At the r2SCAN level, In2ZnPd2 [P-3m1] shows a Vzz at the Pd nucleus of -1.87 ×10²¹ V/m², a palladium electric field gradient (EFG) asymmetry parameter of 0.00, a magnitude of e²qQ/h at the Pd site of 29.9 MHz, a highest Pd NQR frequency of 8.96 MHz, a Vzz at the Zn nucleus of 6.81 ×10²¹ V/m² and a zinc electric field gradient (EFG) asymmetry parameter of 0.00.